Relaxed structures from a DFT study of interstitial O near the interface of Al2O3 on 4H-SiC(0001)

They can include metastable forms and reference structures, such as a clean host or a free molecule. Learned potentials proposed many of the starting structures, and made any amorphous part.

A periodic cell (Al100C150H8O163Si150, charge +1, net moment 1 μB), relaxed in HSE06:
571
Lattice="10.6706 11.0892 0 -11.5242 11.0892 0 0.2194 0.2714 24.2736" pbc="T T T"
C -3.351 11.879 0.128
C 7.749 11.881 0.118
C -0.774 3.078 0.229
C -3.788 3.739 0.217
C -4.615 6.649 0.23
C 0.432 8.2 0.216
C -5.513 9.622 0.186
C 5.587 9.623 0.157
C -1.202 14.163 0.225
C -4.212 14.829 0.214
C -7.243 15.52 0.179
C 3.852 15.519 0.183
C -5.036 17.738 0.201
C 0.027 19.289 0.2
C -2.81 20.004 0.186
C 0.069 0.092 0.272
C -7.664 7.512 0.28
C 3.427 7.511 0.274
C -2.423 8.905 0.26
C -8.504 10.477 0.271
C 2.582 10.475 0.269
C -0.375 11.171 0.294
C -6.35 12.605 0.325
C 4.742 12.6 0.322
C 2.217 2.334 0.372
C 1.288 5.231 0.374
C -1.641 5.972 0.435
C 1.785 13.416 0.377
C 0.863 16.316 0.366
C -2.062 17.061 0.425
Si 4.739 6.179 0.736
Si 6.946 8.409 0.687
Si -2.493 2.517 0.792
Si -6.359 6.184 0.771
Si -4.207 8.394 0.797
Si 9.016 10.683 0.828
Si -5.042 11.348 0.809
Si 6.056 11.35 0.793
Si -2.92 13.602 0.794
Si 5.177 14.353 0.849
Si 0.463 1.839 0.882
Si -3.37 5.442 0.907
Si 1.698 7.01 0.875
Si -7.175 9.205 0.906
Si 3.915 9.211 0.876
Si -10.215 9.896 0.873
Si 0.868 9.891 0.889
Si -2.102 10.674 0.86
Si 0.028 12.92 0.886
Si -5.916 14.354 0.85
Si -3.793 16.53 0.893
Si 1.286 18.094 0.866
Si 2.634 4.051 1.005
Si -1.189 7.693 0.996
Si -8.033 12.158 0.987
Si 3.06 12.154 0.991
Si 2.207 15.135 1.004
Si -1.593 18.784 0.964
Si -0.394 4.735 1.06
Si -0.817 15.82 1.053
C 7.008 8.462 2.575
C -2.499 2.516 2.725
C -6.361 6.218 2.708
C 4.748 6.236 2.704
C -4.195 8.434 2.717
C 9.053 10.676 2.729
C -5.058 11.385 2.73
C 6.043 11.378 2.722
C -2.928 13.607 2.728
C 0.5 1.807 2.776
C -3.369 5.465 2.793
C 1.748 6.963 2.789
C -7.205 9.202 2.78
C 3.91 9.188 2.776
C -10.171 9.924 2.767
C 0.918 9.916 2.783
C -2.079 10.663 2.759
C -8.049 12.148 2.831
C 3.046 12.13 2.837
C 0.061 12.884 2.782
C 5.172 14.35 2.755
C -5.923 14.365 2.76
C -3.791 16.558 2.787
C 1.334 18.048 2.772
C -1.612 18.795 2.82
C 2.623 4.03 2.853
C -0.382 4.737 2.892
C -1.221 7.701 2.851
C 2.189 15.103 2.851
C -0.806 15.824 2.884
Si 5.295 7.974 3.06
Si 7.354 10.181 3.325
Si -1.217 1.309 3.383
Si -2.106 4.23 3.434
Si -5.083 4.989 3.39
Si 3.042 5.762 3.43
Si -2.945 7.198 3.411
Si -5.914 7.942 3.36
Si -8.904 8.685 3.407
Si 2.182 8.68 3.426
Si -0.806 9.436 3.423
Si -3.787 10.158 3.38
Si -6.755 10.907 3.416
Si 4.348 10.897 3.419
Si -9.764 11.646 3.416
Si 1.323 11.638 3.424
Si -1.661 12.386 3.397
Si -4.635 13.115 3.369
Si 6.464 13.113 3.363
Si -7.613 13.877 3.44
Si 3.483 13.868 3.438
Si -2.527 15.316 3.43
Si -5.505 16.089 3.394
Si 2.625 16.839 3.416
Si -3.32 18.287 3.357
Si -1.206 20.531 3.402
Si 0.911 3.51 3.464
Si 0.05 6.473 3.47
Si 0.482 14.591 3.462
Si -0.349 17.559 3.45
O 5.774 8.11 4.717
C 7.357 10.198 5.243
C -1.224 1.308 5.284
C 0.886 3.491 5.338
C -2.106 4.236 5.319
C 2.97 5.688 5.326
C 0.027 6.462 5.344
C -2.956 7.204 5.301
C -5.927 7.941 5.269
C -8.907 8.68 5.3
C 2.096 8.69 5.322
C -0.84 9.439 5.31
C -3.806 10.161 5.28
C -6.779 10.902 5.302
C 4.314 10.877 5.314
C -9.767 11.641 5.305
C 1.316 11.639 5.314
C -1.667 12.389 5.298
C -4.652 13.12 5.279
C 6.444 13.104 5.271
C -7.633 13.862 5.324
C 3.467 13.855 5.321
C 0.477 14.592 5.336
C -2.529 15.334 5.316
C -5.528 16.102 5.301
C 5.586 16.075 5.287
C 2.62 16.82 5.308
C -0.349 17.549 5.326
C -3.301 18.286 5.266
C -1.213 20.527 5.292
C 4.763 7.83 5.612
Si 0.473 1.774 5.938
Si -3.381 5.48 5.925
Si -1.256 7.706 5.934
Si -4.232 8.438 5.92
Si 7.104 8.502 5.875
Si -7.201 9.173 5.922
Si -10.178 9.914 5.927
Si 0.844 9.928 5.947
Si -2.113 10.667 5.924
Si 9.048 10.687 5.908
Si -5.077 11.391 5.917
Si 6.028 11.384 5.912
Si -8.06 12.129 5.93
Si 3.024 12.137 5.936
Si 0.039 12.871 5.943
Si -2.955 13.61 5.93
Si 8.143 13.604 5.924
Si -5.923 14.349 5.93
Si 5.178 14.351 5.92
Si 2.186 15.096 5.94
Si -0.809 15.827 5.942
Si -3.801 16.577 5.923
Si 4.322 17.312 5.925
Si 1.349 18.046 5.943
Si -1.607 18.791 5.918
Si 2.578 3.97 5.954
Si -0.398 4.73 5.95
Si 4.635 6.069 6.048
Si 1.718 6.95 5.965
Si 3.713 9.253 6.045
C 6.828 8.426 7.73
C 0.468 1.768 7.82
C 2.595 3.986 7.84
C -0.395 4.73 7.831
C -3.373 5.484 7.805
C 1.734 6.945 7.845
C -1.25 7.707 7.81
C -4.237 8.436 7.806
C -7.214 9.173 7.815
C 0.88 9.911 7.832
C -2.11 10.664 7.809
C 8.999 10.658 7.789
C -5.089 11.385 7.801
C 6.008 11.38 7.79
C -8.069 12.13 7.812
C 3.021 12.133 7.818
C 0.041 12.868 7.825
C -2.965 13.611 7.817
C 8.134 13.602 7.81
C -5.927 14.355 7.817
C 5.177 14.355 7.805
C 2.181 15.093 7.823
C -0.816 15.827 7.822
C -3.802 16.579 7.798
C 4.315 17.312 7.812
C 1.328 18.038 7.825
C -1.664 18.795 7.791
C 0.478 20.991 7.81
C 4.701 6.176 7.896
C 3.821 9.196 7.899
Si -0.827 2.996 8.438
Si -1.672 5.986 8.448
Si -2.536 8.935 8.444
Si 8.572 8.932 8.416
Si 5.563 9.668 8.446
Si -0.4 11.139 8.447
Si -3.399 11.882 8.446
Si 7.703 11.877 8.435
Si -6.358 12.622 8.432
Si 4.736 12.63 8.425
Si -1.253 14.095 8.439
Si 3.894 15.586 8.44
Si -2.093 17.076 8.439
Si -5.091 17.783 8.443
Si 0.045 19.267 8.448
Si -0.807 22.215 8.433
Si 1.31 5.214 8.476
Si -4.647 6.71 8.455
Si 3.425 7.441 8.498
Si 0.45 8.18 8.466
Si -5.51 9.661 8.46
Si -8.492 10.409 8.453
Si 2.562 10.437 8.507
Si -9.349 13.351 8.46
Si 1.752 13.372 8.454
Si -4.224 14.866 8.461
Si 6.877 14.865 8.455
Si -7.225 15.545 8.495
Si 0.895 16.315 8.461
Si 3.033 18.538 8.454
C -0.84 2.982 10.314
C -1.654 6.003 10.316
C -4.643 6.705 10.336
C -2.539 8.942 10.319
C 8.549 8.936 10.288
C 5.569 9.65 10.345
C -0.388 11.122 10.327
C -3.421 11.876 10.339
C 7.677 11.869 10.326
C -6.36 12.639 10.3
C 4.737 12.64 10.294
C -1.267 14.079 10.315
C 3.894 15.578 10.331
C -2.082 17.094 10.305
C -5.077 17.8 10.321
C 3.018 18.532 10.348
C 0.044 19.252 10.336
C -0.81 22.199 10.31
C 1.313 5.201 10.378
C 3.433 7.44 10.38
C 0.466 8.166 10.357
C -5.524 9.654 10.362
C -8.499 10.422 10.355
C 2.582 10.438 10.395
C -9.342 13.362 10.367
C 1.759 13.375 10.361
C -4.216 14.893 10.374
C 6.888 14.888 10.367
C -7.214 15.561 10.373
C 0.889 16.296 10.365
Si 0.456 1.754 10.901
Si -0.428 4.723 10.943
Si -2.117 10.66 10.913
Si 8.983 10.655 10.895
Si 0.033 12.857 10.904
Si -2.982 13.598 10.903
Si 8.115 13.59 10.897
Si -5.911 14.347 10.938
Si 5.19 14.356 10.916
Si 2.191 15.098 10.948
Si -0.852 15.817 10.939
Si 4.327 17.31 10.941
Si -1.682 18.814 10.945
Si 0.469 20.967 10.947
Si 2.605 3.993 10.971
Si -3.324 5.546 11.035
Si 4.751 6.216 10.953
Si 1.729 6.918 10.987
Si -1.259 7.725 10.965
Si -4.237 8.422 10.997
Si 6.856 8.423 10.984
Si -7.231 9.164 10.955
Si 3.859 9.169 10.964
Si 0.882 9.885 10.973
Si -5.134 11.38 10.981
Si 5.962 11.379 10.971
Si -8.046 12.151 10.965
Si 3.049 12.167 10.975
Si -3.754 16.642 11.027
Si 1.315 18.011 10.965
H 0.472 1.703 12.375
H 4.749 6.197 12.442
H 0.061 12.815 12.378
H 4.297 17.284 12.43
O -0.54 4.658 12.523
O -2.035 10.737 12.545
O 9.064 10.733 12.526
O -0.977 15.753 12.519
O 2.762 4.009 12.648
O 1.813 6.87 12.646
O -1.367 7.899 12.616
O -4.202 8.289 12.593
O 6.899 8.303 12.579
O -7.356 9.253 12.605
O 3.752 9.26 12.612
O 0.863 9.674 12.613
O -5.36 11.425 12.607
O 5.733 11.414 12.595
O -7.896 12.244 12.639
O 3.207 12.264 12.648
O -3.094 13.54 12.564
O 8.001 13.523 12.556
O -5.915 14.275 12.606
O 5.191 14.286 12.586
O 2.357 15.114 12.626
O -3.557 16.831 12.648
O 1.399 17.965 12.625
O -1.794 19 12.592
O 0.451 20.768 12.588
O -3.117 5.72 12.66
Al -6.859 10.823 13.476
Al 4.236 10.827 13.472
Al -3.426 18.527 13.541
Al -3.002 7.43 13.555
Al -7.511 13.989 13.569
Al 3.611 14.012 13.553
Al -1.734 4.097 13.675
Al 1.989 8.477 13.692
Al -0.942 9.428 13.696
Al 9.131 12.131 13.739
Al -2.158 15.164 13.673
Al 1.579 19.577 13.668
Al -1.361 20.525 13.677
Al -1.965 12.122 13.758
Al -4.621 13.457 13.762
Al 6.482 13.465 13.758
Al 2.544 5.412 13.949
Al 2.125 16.509 13.932
O -0.774 2.611 14.136
O -1.192 13.69 14.136
O -0.631 11.107 14.418
O 10.475 11.118 14.393
O -3.352 3.779 14.585
O -2.412 8.907 14.617
O -8.383 10.143 14.591
O 2.705 10.131 14.6
O -3.573 12.119 14.603
O 7.526 12.119 14.593
O -6.386 13.042 14.643
O 4.729 13.066 14.637
O -3.781 14.866 14.586
O -2.83 20 14.602
O 3.929 4.39 14.736
O 2.866 7.078 14.732
O 3.51 15.489 14.724
O 2.446 18.171 14.718
O 0.462 8.763 14.788
O 0.044 19.861 14.765
Al -10.011 11.048 14.867
Al 1.078 11.038 14.885
O 1.588 12.746 14.898
O -9.505 12.763 14.876
O 1.258 4.546 14.968
O 0.84 15.629 14.954
Al 0.699 2.797 15.06
O -1.328 5.218 15.061
O -5.953 10.467 15.136
O 5.128 10.497 15.143
Al 0.279 13.879 15.066
O -1.75 16.292 15.056
O -3.469 6.819 15.241
O -3.884 17.912 15.229
Al -3.142 5.14 15.728
Al -3.557 16.233 15.721
Al -4.418 11.18 15.779
Al 6.681 11.19 15.774
Al 0.138 5.487 15.99
Al -0.28 16.57 15.978
Al -7.281 9.617 16.061
Al 3.808 9.623 16.069
Al -2.95 8.382 16.223
Al 4.317 12.461 16.235
Al -3.37 19.476 16.209
Al -6.783 12.465 16.25
Al -7.083 15.478 16.422
Al 4.017 15.478 16.411
Al 2.837 7.164 16.489
Al 2.412 18.251 16.476
O -0.141 2.394 16.64
O 0.973 6.888 16.634
Al 0.37 8.615 16.613
O -10.516 10.677 16.611
O 0.574 10.671 16.631
O -0.573 13.481 16.642
O 0.547 17.977 16.613
Al -0.052 19.706 16.591
O -6.573 8.009 16.824
O 4.524 8.015 16.817
O -8.792 8.882 16.831
O -5.297 15.463 16.76
O 5.804 15.465 16.755
O 2.303 8.884 16.855
O -3.732 10.015 16.897
O 7.363 10.017 16.884
O -5.123 12.47 16.895
O 5.974 12.472 16.894
O -7.628 11.12 17.023
O 3.461 11.127 17.031
O -7.476 13.86 17.14
O 3.625 13.859 17.126
O -1.818 19.548 17.146
O -1.397 8.453 17.159
O -2.211 5.07 17.323
O 3.253 5.537 17.268
O -2.635 16.167 17.321
O 2.827 16.622 17.256
Al 0.236 0.945 17.558
O 0.343 4.705 17.645
Al -0.199 12.036 17.57
O -0.077 15.792 17.635
O -3.808 7.45 17.715
Al -4.674 14.037 17.692
Al 6.422 14.038 17.694
O -4.232 18.543 17.702
Al -1.061 3.571 17.757
Al -9.179 10.436 17.85
Al -1.487 14.664 17.756
Al 1.912 10.443 17.863
O -2.994 13.722 18.093
O 8.102 13.718 18.09
Al -5.47 7.785 18.2
Al 5.631 7.788 18.19
Al 1.878 5.171 18.413
Al -2.456 6.483 18.363
O -9.68 12.179 18.378
O 1.411 12.188 18.387
Al 1.458 16.254 18.407
Al -2.874 17.588 18.355
O -1.447 11.228 18.547
O 9.652 11.229 18.528
O 0.577 9.064 18.631
Al -8.252 13.198 18.579
Al 2.851 13.198 18.566
O 0.162 20.157 18.61
Al -3.967 10.314 18.683
Al 7.124 10.317 18.67
O -5.546 9.483 18.889
O 5.544 9.487 18.879
Al -1.202 9.069 18.98
Al -1.618 20.182 18.97
O -0.467 2.619 19.241
O 2.373 3.555 19.202
O -0.893 13.709 19.24
O 1.953 14.641 19.198
O -8.386 9.976 19.333
O -1.279 7.242 19.428
O 2.694 9.993 19.354
Al 8.725 12.549 19.396
Al -2.375 12.553 19.403
O -5.354 14.551 19.361
O 5.738 14.553 19.36
O -1.698 18.346 19.423
O -5.737 6.462 19.515
O 5.364 6.46 19.503
O -6.925 12.278 19.484
O 4.173 12.281 19.479
O -2.903 9.308 19.621
O 8.187 9.305 19.598
O -4.153 11.903 19.555
O 6.946 11.901 19.551
O 1.697 6.432 19.687
Al -6.784 10.47 19.668
Al 4.306 10.473 19.661
O 1.275 17.516 19.676
O -2.965 5.518 19.771
Al 1.779 8.418 19.841
O -3.386 16.624 19.766
Al 1.356 19.511 19.832
Al -4.621 5.12 19.946
Al -5.04 16.209 19.932
Al 1.01 2.844 20.118
Al 0.59 13.921 20.111
Al -5.602 13.14 20.453
Al 5.492 13.142 20.451
O -7.733 8.114 20.63
O 3.378 8.123 20.613
Al -1.669 6.294 20.929
Al -2.085 17.393 20.92
O -1.305 20.813 20.904
Al 4.43 6.883 21.04
O -0.887 9.699 20.975
O -9.995 12.465 21.039
Al -6.666 6.887 21.057
O 1.091 12.457 21.056
O 0.684 4.181 21.204
O -1.907 12.248 21.208
O 9.196 12.247 21.201
O 0.264 15.262 21.197
Al 1.507 5.813 21.431
Al -2.579 9.19 21.418
Al 8.542 9.201 21.384
O -6.583 10.317 21.432
O 4.51 10.325 21.427
Al 1.094 16.892 21.419
O 1.372 9.084 21.529
Al -0.371 11.354 21.504
Al 10.74 11.355 21.487
O 0.945 20.207 21.518
O 3.429 5.472 21.609
O -7.098 13.645 21.613
O 3.997 13.642 21.614
O 3.003 16.556 21.609
O -0.074 6.842 21.741
O -2.814 7.402 21.721
O -0.482 17.934 21.728
O -3.224 18.507 21.724
O -4.65 5.146 21.785
O 5.727 7.871 21.844
O -4.315 13.431 21.793
O 6.779 13.43 21.791
O -5.069 16.236 21.772
O -5.37 7.872 21.859
O -1.849 4.698 22.023
Al -8.063 9.33 22.043
Al 3.031 9.328 22.035
O -3.83 10.358 21.977
O 7.283 10.352 21.969
O -2.269 15.794 22.018
Al -8.54 12.534 22.134
Al 2.561 12.533 22.133
Al -3.266 12.031 22.384
Al 7.835 12.034 22.371
Al -3.439 3.959 22.521
Al -0.01 8.529 22.53
Al -5.347 9.592 22.492
Al 5.756 9.595 22.462
Al -3.859 15.049 22.516
Al -4.631 17.871 22.545
Al -0.399 19.602 22.525
Al -4.21 6.784 22.573
Al -7.576 15.152 22.617
Al 3.522 15.152 22.624
Al -0.255 4.223 22.744
Al -0.676 15.304 22.736
O -8.317 10.967 23.047
O 2.767 10.962 23.048
O -7.558 8.066 23.146
O 3.531 8.063 23.142
O -1.737 9.144 23.138
O -11.095 11.485 23.136
O -2.094 20.274 23.082
O 2.62 2.82 23.194
O 1.231 5.268 23.236
O -0.035 11.432 23.156
O 2.192 13.9 23.198
O 0.805 16.351 23.228
H -6.157 12.875 23.505
H 4.929 12.869 23.502
H -1.368 6.292 23.621
H -1.796 17.369 23.61
